Calculated properties

Q: What does GGA-PBEsol give for Hf1 O2(101) (space group P4₂/nmc) (11.9 Å thin film)?
A: The VBM depth below vacuum is 6.8 eV.

Q: What does r²SCAN give for Co1 Fe2 Pt1(001) (space group Cmcm) (8.1 Å thin film)?
A: The total magnetic moment per atom is 2.1 Bohr magnetons per atom.